Relaxed structures from a DFT study of F on O's site next to Zr on Sc's site in Sc2O3 (Ia-3)

They can include metastable forms and reference structures, such as a clean host or a free molecule. Learned potentials proposed many of the starting structures, and made any amorphous part.

A periodic cell (FO95Sc63Zr, charge -1, net moment 1 μB), relaxed in DD-r2SCAN (23.5% exact exchange):
160
Lattice="0 9.7988 9.7988 -9.7988 -9.7988 0 0 -9.7988 9.7988" pbc="T T T"
O -1.513 -1.16 1.067
O -3.832 -3.377 1.159
O -6.079 -5.948 1.5
Sc -7.37 -7.338 2.44
Sc -4.578 -4.865 2.439
Sc -2.452 -2.441 2.451
Sc -0.357 0.004 2.452
O -8.663 -8.733 3.38
O -6.074 -3.816 3.402
O -3.713 -1.052 3.384
O -6.054 -8.242 3.74
O -1.063 -1.508 3.741
O -3.888 -6.314 3.757
O -8.299 -6.079 3.833
O -3.377 -3.709 3.832
O -1.523 1.165 3.836
Sc -0.008 2.455 4.544
Sc -4.895 -2.451 4.56
Sc -7.367 -9.439 4.889
Sc -2.457 -5.22 4.908
Sc -7.348 -4.569 4.904
Sc -2.451 -0.345 4.899
Sc -4.844 -7.423 5.211
Sc 0 -2.438 5.248
O -8.294 -10.956 5.964
O -6.401 -6.075 5.955
O -1.512 -3.721 5.963
O -3.385 1.161 5.962
O -3.34 -8.639 6.054
O -8.738 -8.282 6.061
O -1.059 -6.391 6.068
O -5.95 -3.4 6.076
O -3.831 -1.509 6.07
O -1.07 3.381 6.06
O -8.639 -13.623 6.412
O -6.049 -8.754 6.401
O -3.72 -5.974 6.415
O -8.623 -3.815 6.41
O -1.165 -1.05 6.422
Sc -7.344 -12.244 7.341
Sc -9.444 -9.795 7.349
Sc -7.315 -7.347 7.314
Sc -5.237 -4.916 7.331
Sc -0.342 -4.896 7.349
Sc -2.456 -2.45 7.34
Sc -4.578 0.006 7.331
Sc -2.457 2.453 7.341
Sc -0.36 4.95 7.304
Sc -4.534 -9.8 7.366
Sc -2.436 -7.343 7.367
Sc -7.346 -2.466 7.383
O -8.633 -15.759 8.276
O -6.055 -10.866 8.278
O -1.154 -8.722 8.309
O -8.628 -5.953 8.254
O -3.73 -3.833 8.271
O -6.047 -1.07 8.315
O -1.149 1.069 8.341
O -8.727 -11.307 8.614
O -5.963 -6.42 8.626
O -1.066 -3.377 8.623
O -3.834 1.505 8.615
O -1.069 6.419 8.638
O -6.416 -13.527 8.728
O -3.381 -10.958 8.732
O -8.271 -8.619 8.715
O -3.828 -8.279 8.656
O -1.499 -6.052 8.742
O -8.728 -1.516 8.681
O -3.372 -1.173 8.748
O -1.507 3.746 8.718
O -6.392 -3.753 8.755
Sc -9.788 -17.145 9.449
Sc -9.746 -7.28 9.366
Sc -4.896 -12.245 9.452
Sc -4.915 -2.453 9.459
Sc -7.358 -15.029 9.798
Sc -7.312 -10.135 9.774
Sc -2.443 -9.446 9.802
Sc -7.345 -5.239 9.788
Sc -2.457 -4.559 9.786
Sc -7.335 -0.347 9.82
Sc -2.48 0.304 9.769
Sc -2.459 5.238 9.801
Sc -9.795 -12.26 10.115
Sc -4.892 -7.348 10.141
Sc -4.902 2.459 10.13
Sc -0.003 7.352 10.155
O -8.305 -13.51 10.86
O -6.403 -8.618 10.85
O -8.755 -6.412 10.933
O -3.385 -6.069 10.862
O -8.294 -3.742 10.868
O -3.864 -3.425 10.942
O -1.464 -1.127 10.92
O -6.4 1.177 10.87
F -1.117 1.66 10.929
O -3.408 3.722 10.886
O -8.743 -16.195 10.951
O -5.963 -11.292 10.964
O -1.061 -8.28 10.968
O -5.966 -1.514 10.973
O -8.614 -10.834 11.226
O -3.714 1.033 11.238
O -3.73 -8.732 11.312
O -6.064 -5.942 11.285
O -1.179 -3.837 11.28
O -8.639 -1.062 11.329
O -1.175 5.962 11.314
Sc -9.462 -14.695 12.245
Sc -7.313 -7.307 12.239
Sc -9.476 -4.9 12.244
Sc -2.513 -2.49 12.219
Sc -7.349 -2.436 12.245
Sc -7.409 -12.183 12.34
Sc -5.236 -9.795 12.25
Sc -2.454 -7.349 12.253
Sc -4.558 -4.917 12.252
Sc -5.223 0.06 12.313
Sc -2.62 2.378 12.406
Zr -0.169 -0.239 12.54
O -8.63 -8.597 13.089
O -3.795 -1.158 13.13
O -1.176 -5.963 13.181
O -6.081 -3.84 13.18
O -1.198 3.809 13.201
O -8.746 -13.262 13.534
O -5.982 -8.284 13.519
O -3.848 -6.431 13.531
O -8.751 -3.379 13.533
O -6.333 -10.958 13.65
O -8.292 -6.027 13.618
O -3.421 -3.773 13.621
O -1.26 -1.65 13.58
O -6.428 -1.153 13.645
O -1.412 1.097 13.624
Sc -9.792 -7.307 14.348
Sc -4.921 -2.467 14.335
Sc -7.47 -9.532 14.613
Sc -2.453 -5.243 14.703
Sc -7.36 -4.54 14.696
Sc -2.581 -0.326 14.65
Sc -9.691 -12.098 14.982
Sc -4.928 -7.372 15.043
O -8.749 -8.286 15.839
O -6.422 -6.06 15.751
O -1.538 -3.743 15.767
O -3.859 -1.506 15.847
O -8.186 -10.944 15.914
O -5.973 -3.391 15.859
O -6.061 -8.731 16.219
O -3.745 -5.977 16.214
O -1.148 -1.038 16.207
Sc -7.346 -7.369 17.124
Sc -5.249 -4.9 17.145
Sc -2.419 -2.439 17.112
Sc -9.442 -9.802 17.161
O -3.738 -3.835 18.084
O -5.965 -6.406 18.425
O -8.274 -8.63 18.536

A periodic cell (FO95Sc63Zr, charge +1, net moment 1 μB), relaxed in r2SCAN:
160
Lattice="0 9.8338 9.8338 -9.8338 -9.8338 0 0 -9.8338 9.8338" pbc="T T T"
O -1.52 -1.167 1.071
O -3.851 -3.402 1.169
O -6.078 -5.979 1.513
Sc -7.376 -7.368 2.458
Sc -4.577 -4.89 2.452
Sc -2.458 -2.45 2.463
Sc -0.353 0.005 2.46
O -8.663 -8.762 3.396
O -6.089 -3.845 3.4
O -3.741 -1.063 3.402
O -5.979 -8.314 3.748
O -3.864 -6.435 3.756
O -8.314 -6.088 3.847
O -1.068 -1.515 3.753
O -3.402 -3.749 3.85
O -1.519 1.172 3.851
Sc -4.915 -2.455 4.573
Sc -0.001 2.462 4.562
Sc -7.383 -9.481 4.911
Sc -2.463 -5.25 4.934
Sc -7.378 -4.568 4.917
Sc -2.458 -0.345 4.917
Sc -9.832 -12.282 5.268
Sc -4.931 -7.381 5.282
O -8.317 -10.997 5.986
O -3.396 -8.665 5.976
O -6.433 -6.088 5.977
O -1.52 -3.741 5.983
O -3.398 1.169 5.991
O -8.771 -8.313 6.087
O -1.067 -6.425 6.08
O -5.981 -3.403 6.091
O -3.851 -1.517 6.094
O -1.073 3.392 6.089
O -8.668 -13.678 6.436
O -6.083 -8.769 6.434
O -3.746 -5.985 6.433
O -8.662 -3.844 6.435
O -1.173 -1.055 6.447
Sc -7.375 -12.295 7.373
Sc -9.481 -9.835 7.377
Sc -4.564 -9.836 7.387
Sc -7.357 -7.378 7.356
Sc -2.452 -7.376 7.379
Sc -5.265 -4.916 7.371
Sc -0.346 -4.916 7.376
Sc -7.372 -2.461 7.393
Sc -2.461 -2.463 7.363
Sc -4.588 0.002 7.357
Sc -2.465 2.46 7.373
Sc -0.365 4.942 7.35
O -8.663 -15.817 8.31
O -6.081 -10.901 8.308
O -1.167 -8.761 8.316
O -8.658 -5.975 8.291
O -3.747 -3.847 8.309
O -6.079 -1.072 8.329
O -1.161 1.067 8.391
O -8.762 -11.346 8.66
O -3.847 -8.313 8.658
O -5.983 -6.436 8.657
O -1.068 -3.394 8.659
O -8.766 -1.519 8.686
O -3.854 1.503 8.666
O -1.068 6.438 8.669
O -6.435 -13.581 8.765
O -3.397 -11.002 8.767
O -8.301 -8.652 8.754
O -1.518 -6.084 8.761
O -6.429 -3.755 8.777
O -3.39 -1.177 8.785
O -1.509 3.752 8.765
Sc -9.769 -7.309 9.4
Sc -9.83 -17.208 9.482
Sc -4.914 -12.295 9.482
Sc -4.934 -2.468 9.481
Sc -7.377 -15.099 9.831
Sc -7.343 -10.177 9.811
Sc -2.454 -9.481 9.836
Sc -7.366 -5.259 9.828
Sc -2.466 -4.575 9.824
Sc -7.376 -0.35 9.839
Sc -2.508 0.306 9.795
Sc -2.453 5.272 9.835
Sc -9.829 -12.314 10.156
Sc -4.909 -7.375 10.175
Sc -4.921 2.462 10.181
Sc -0.001 7.383 10.192
O -8.327 -13.57 10.893
O -6.432 -8.655 10.893
O -3.4 -6.088 10.9
O -8.32 -3.754 10.903
O -6.417 1.174 10.899
O -3.379 3.736 10.922
O -8.762 -16.264 11.001
O -5.981 -11.345 11
O -1.064 -8.311 11.004
O -8.787 -6.444 10.98
O -3.876 -3.416 10.993
O -5.985 -1.519 11.006
O -1.476 -1.115 10.963
F -1.033 1.597 11.016
O -8.646 -10.89 11.313
O -3.745 -8.765 11.347
O -6.09 -5.97 11.336
O -1.186 -3.837 11.337
O -8.665 -1.064 11.36
O -3.703 1.061 11.353
O -1.174 5.985 11.358
Sc -9.49 -14.749 12.29
Sc -7.376 -12.281 12.322
Sc -5.26 -9.83 12.29
Sc -2.458 -7.375 12.293
Sc -7.346 -7.344 12.282
Sc -9.49 -4.906 12.285
Sc -4.576 -4.932 12.298
Sc -7.384 -2.458 12.292
Sc -2.531 -2.496 12.274
Sc -5.277 -0.003 12.295
Sc -2.548 2.495 12.366
Zr -0.25 -0.201 12.516
O -8.667 -8.679 13.175
O -1.174 -5.978 13.232
O -6.097 -3.853 13.232
O -3.778 -1.071 13.232
O -1.189 3.831 13.227
O -8.77 -13.252 13.578
O -5.995 -8.314 13.574
O -3.856 -6.441 13.583
O -8.778 -3.395 13.58
O -1.195 -1.639 13.624
O -6.411 -11.003 13.685
O -8.324 -6.067 13.676
O -3.422 -3.756 13.678
O -6.449 -1.167 13.681
O -1.491 1.114 13.654
Sc -9.824 -7.336 14.402
Sc -4.942 -2.466 14.397
Sc -7.417 -9.508 14.719
Sc -2.459 -5.266 14.754
Sc -7.382 -4.56 14.753
Sc -2.518 -0.38 14.793
Sc -9.776 -12.252 15.105
Sc -4.927 -7.382 15.1
O -6.439 -6.086 15.813
O -1.522 -3.747 15.819
O -8.267 -10.998 15.894
O -8.777 -8.317 15.899
O -5.989 -3.399 15.921
O -3.861 -1.525 15.927
O -6.094 -8.775 16.262
O -3.749 -5.992 16.277
O -1.164 -1.057 16.264
Sc -9.474 -9.832 17.22
Sc -7.374 -7.381 17.198
Sc -5.269 -4.919 17.209
Sc -2.449 -2.465 17.212
O -3.745 -3.854 18.151
O -5.981 -6.44 18.497
O -8.311 -8.662 18.599

A periodic cell (FO95Sc63Zr), relaxed in r2SCAN:
160
Lattice="0 9.8338 9.8338 -9.8338 -9.8338 0 0 -9.8338 9.8338" pbc="T T T"
O -1.521 -1.165 1.07
O -3.854 -3.397 1.171
O -6.085 -5.976 1.514
Sc -7.379 -7.368 2.456
Sc -4.591 -4.881 2.455
Sc -2.458 -2.45 2.463
Sc -0.355 0.005 2.459
O -8.664 -8.768 3.393
O -6.093 -3.841 3.415
O -3.725 -1.061 3.397
O -5.981 -8.314 3.748
O -3.869 -6.433 3.755
O -8.311 -6.108 3.849
O -3.396 -3.75 3.846
O -1.064 -1.516 3.752
O -1.519 1.17 3.849
Sc -4.913 -2.46 4.577
Sc -0.003 2.462 4.56
Sc -7.385 -9.48 4.91
Sc -2.465 -5.251 4.93
Sc -7.38 -4.575 4.917
Sc -2.459 -0.346 4.916
Sc -4.93 -7.382 5.281
Sc 0.001 -2.448 5.268
O -8.317 -10.997 5.98
O -3.397 -8.663 5.975
O -6.429 -6.094 5.978
O -1.522 -3.739 5.98
O -3.396 1.168 5.987
O -8.771 -8.313 6.083
O -1.071 -6.421 6.077
O -5.972 -3.41 6.101
O -3.847 -1.516 6.096
O -1.072 3.392 6.083
O -8.67 -13.676 6.434
O -6.083 -8.772 6.433
O -3.745 -5.985 6.432
O -8.654 -3.831 6.432
O -1.17 -1.056 6.444
Sc -0.364 4.965 7.328
Sc -7.375 -12.292 7.371
Sc -9.481 -9.833 7.375
Sc -4.56 -9.839 7.384
Sc -7.359 -7.376 7.355
Sc -2.449 -7.378 7.374
Sc -5.262 -4.916 7.373
Sc -0.347 -4.916 7.375
Sc -7.373 -2.472 7.406
Sc -2.461 -2.458 7.364
Sc -4.594 0.009 7.357
Sc -2.467 2.464 7.369
O -8.666 -15.812 8.31
O -6.08 -10.9 8.301
O -1.167 -8.756 8.318
O -8.657 -5.969 8.28
O -3.743 -3.845 8.304
O -6.073 -1.072 8.343
O -1.16 1.067 8.378
O -8.764 -11.347 8.645
O -8.303 -8.647 8.748
O -3.846 -8.31 8.655
O -5.983 -6.44 8.654
O -1.068 -3.395 8.654
O -8.766 -1.52 8.704
O -3.849 1.508 8.669
O -1.067 6.444 8.669
O -6.438 -13.575 8.764
O -3.398 -10.998 8.767
O -1.52 -6.083 8.759
O -6.416 -3.761 8.79
O -3.382 -1.175 8.787
O -1.513 3.762 8.752
Sc -9.775 -7.3 9.39
Sc -9.827 -17.205 9.479
Sc -4.92 -12.287 9.489
Sc -4.929 -2.465 9.483
Sc -7.383 -15.086 9.834
Sc -7.341 -10.173 9.81
Sc -2.453 -9.48 9.832
Sc -7.368 -5.26 9.825
Sc -2.466 -4.574 9.825
Sc -7.375 -0.351 9.839
Sc -2.496 0.309 9.807
Sc -2.458 5.273 9.829
Sc -4.909 -7.374 10.173
Sc 0 -2.473 10.152
Sc -4.923 2.466 10.178
Sc -0.003 7.384 10.194
O -8.341 -13.561 10.893
O -6.428 -8.646 10.886
O -3.398 -6.089 10.897
O -8.32 -3.751 10.901
O -6.421 1.175 10.897
O -3.389 3.742 10.92
O -8.761 -16.268 10.998
O -5.986 -11.33 11.002
O -1.062 -8.31 11.003
O -8.787 -6.431 10.97
O -3.884 -3.423 10.988
O -5.987 -1.52 11.01
O -1.482 -1.123 10.966
F -1.092 1.667 10.969
O -8.655 -10.868 11.27
O -3.742 -8.764 11.342
O -6.086 -5.962 11.327
O -1.193 -3.842 11.331
O -8.666 -1.064 11.365
O -3.715 1.062 11.354
O -1.176 5.984 11.355
Sc -9.493 -14.751 12.285
Sc -5.255 -9.83 12.291
Sc -2.461 -7.373 12.295
Sc -7.34 -7.335 12.282
Sc -9.491 -4.907 12.281
Sc -4.574 -4.931 12.298
Sc -7.386 -2.457 12.292
Sc -2.532 -2.482 12.265
Sc -5.284 -0.002 12.294
Sc -7.439 -12.221 12.382
Sc -2.548 2.488 12.361
Zr -0.196 -0.235 12.57
O -8.684 -8.631 13.135
O -1.176 -5.982 13.228
O -6.103 -3.853 13.23
O -3.796 -1.068 13.229
O -1.194 3.834 13.225
O -8.778 -13.311 13.58
O -6.005 -8.314 13.566
O -3.86 -6.446 13.578
O -8.782 -3.391 13.578
O -1.249 -1.667 13.635
O -1.49 1.109 13.649
O -6.359 -11 13.699
O -8.326 -6.054 13.673
O -3.436 -3.759 13.673
O -6.456 -1.168 13.682
Sc -9.83 -7.337 14.394
Sc -4.94 -2.466 14.394
Sc -7.495 -9.558 14.661
Sc -2.461 -5.258 14.755
Sc -7.384 -4.557 14.752
Sc -2.512 -0.385 14.784
Sc -9.713 -12.16 15.044
Sc -4.944 -7.395 15.098
O -6.444 -6.081 15.81
O -1.546 -3.754 15.825
O -8.785 -8.311 15.892
O -5.989 -3.397 15.919
O -3.86 -1.524 15.923
O -8.216 -10.982 15.963
O -6.084 -8.761 16.282
O -3.755 -5.994 16.275
O -1.154 -1.046 16.266
Sc -9.466 -9.83 17.222
Sc -7.369 -7.391 17.184
Sc -5.269 -4.918 17.209
Sc -2.436 -2.468 17.196
O -3.748 -3.85 18.153
O -5.982 -6.432 18.497
O -8.31 -8.66 18.6

A periodic cell (FO95Sc63Zr, charge -1, net moment 1 μB), relaxed in r2SCAN:
160
Lattice="0 9.8338 9.8338 -9.8338 -9.8338 0 0 -9.8338 9.8338" pbc="T T T"
O -1.519 -1.166 1.068
O -3.849 -3.387 1.166
O -6.102 -5.967 1.507
Sc -7.393 -7.365 2.45
Sc -4.594 -4.881 2.45
Sc -2.461 -2.449 2.46
Sc -0.36 0.004 2.46
O -8.69 -8.767 3.391
O -6.097 -3.833 3.417
O -3.725 -1.053 3.395
O -6.065 -8.274 3.752
O -3.901 -6.345 3.767
O -8.326 -6.103 3.848
O -3.388 -3.722 3.848
O -1.064 -1.514 3.753
O -1.528 1.171 3.851
Sc -4.913 -2.46 4.575
Sc -0.007 2.463 4.558
Sc -7.392 -9.471 4.907
Sc -2.465 -5.24 4.925
Sc -7.374 -4.583 4.92
Sc -2.46 -0.348 4.916
Sc -4.866 -7.443 5.239
Sc 0.001 -2.447 5.268
O -8.322 -10.997 5.982
O -6.427 -6.097 5.975
O -1.518 -3.732 5.982
O -3.395 1.168 5.98
O -3.355 -8.669 6.065
O -8.771 -8.311 6.084
O -1.062 -6.415 6.091
O -5.97 -3.41 6.101
O -3.847 -1.515 6.094
O -1.071 3.392 6.084
O -8.668 -13.675 6.435
O -6.073 -8.786 6.426
O -3.734 -5.992 6.438
O -8.654 -3.832 6.435
O -1.171 -1.052 6.446
Sc -7.342 -7.373 7.341
Sc -0.364 4.967 7.332
Sc -7.371 -12.288 7.367
Sc -9.477 -9.83 7.376
Sc -4.549 -9.836 7.392
Sc -2.445 -7.37 7.391
Sc -5.259 -4.932 7.359
Sc -0.345 -4.915 7.376
Sc -7.373 -2.474 7.408
Sc -2.465 -2.459 7.365
Sc -4.593 0.008 7.356
Sc -2.465 2.462 7.368
O -8.663 -15.813 8.306
O -6.078 -10.903 8.304
O -1.161 -8.756 8.336
O -8.657 -5.973 8.284
O -3.742 -3.848 8.301
O -6.071 -1.072 8.343
O -1.155 1.071 8.37
O -8.761 -11.348 8.642
O -3.85 1.511 8.645
O -8.3 -8.648 8.748
O -3.845 -8.308 8.683
O -5.982 -6.443 8.656
O -1.068 -3.39 8.652
O -8.762 -1.522 8.709
O -1.07 6.443 8.667
O -6.439 -13.573 8.762
O -3.394 -10.999 8.766
O -1.507 -6.076 8.774
O -6.416 -3.764 8.789
O -3.383 -1.178 8.782
O -1.513 3.758 8.753
Sc -9.778 -7.305 9.399
Sc -9.823 -17.206 9.481
Sc -4.915 -12.288 9.486
Sc -4.934 -2.462 9.491
Sc -7.385 -15.083 9.834
Sc -7.337 -10.173 9.809
Sc -2.452 -9.478 9.836
Sc -7.371 -5.259 9.824
Sc -2.466 -4.574 9.821
Sc -2.492 0.306 9.801
Sc -2.468 5.259 9.837
Sc -7.362 -0.35 9.853
Sc -9.831 -12.306 10.15
Sc -4.91 -7.374 10.179
Sc -4.92 2.47 10.168
Sc -0.003 7.379 10.192
O -8.338 -13.557 10.896
O -6.427 -8.646 10.887
O -3.397 -6.092 10.899
O -8.323 -3.753 10.904
O -6.423 1.182 10.905
O -3.418 3.736 10.92
O -8.776 -16.256 10.992
O -5.981 -11.329 11.003
O -1.063 -8.309 11.008
O -8.788 -6.434 10.973
O -3.882 -3.436 10.984
O -5.987 -1.523 11.012
O -1.471 -1.133 10.959
F -1.098 1.649 10.979
O -8.647 -10.868 11.263
O -6.088 -5.96 11.327
O -1.187 -3.853 11.321
O -3.723 1.038 11.283
O -3.741 -8.765 11.352
O -8.667 -1.064 11.369
O -1.18 5.981 11.355
Sc -9.494 -14.748 12.288
Sc -5.255 -9.83 12.292
Sc -2.462 -7.375 12.296
Sc -7.34 -7.334 12.284
Sc -9.507 -4.916 12.288
Sc -4.573 -4.935 12.296
Sc -2.524 -2.5 12.262
Sc -7.376 -2.445 12.288
Sc -7.443 -12.218 12.39
Sc -5.248 0.057 12.351
Sc -2.622 2.397 12.441
Zr -0.187 -0.238 12.572
O -8.664 -8.636 13.134
O -1.181 -5.983 13.228
O -6.104 -3.856 13.228
O -3.805 -1.153 13.181
O -1.201 3.828 13.247
O -8.782 -13.31 13.583
O -6.001 -8.312 13.567
O -3.863 -6.454 13.578
O -8.784 -3.392 13.58
O -1.255 -1.657 13.63
O -6.356 -10.996 13.701
O -8.32 -6.052 13.669
O -3.431 -3.783 13.673
O -6.451 -1.159 13.694
O -1.426 1.103 13.673
Sc -9.829 -7.334 14.396
Sc -4.94 -2.476 14.385
Sc -7.493 -9.558 14.662
Sc -7.386 -4.556 14.749
Sc -2.586 -0.337 14.71
Sc -2.462 -5.264 14.756
Sc -9.725 -12.15 15.046
Sc -4.944 -7.397 15.099
O -6.445 -6.083 15.806
O -1.546 -3.756 15.822
O -8.782 -8.314 15.896
O -5.992 -3.403 15.918
O -3.874 -1.515 15.908
O -8.216 -10.983 15.963
O -6.084 -8.763 16.28
O -3.756 -5.996 16.274
O -1.152 -1.043 16.268
Sc -9.474 -9.835 17.221
Sc -7.371 -7.395 17.185
Sc -5.269 -4.917 17.208
Sc -2.428 -2.45 17.176
O -3.75 -3.851 18.15
O -5.984 -6.429 18.49
O -8.304 -8.659 18.604
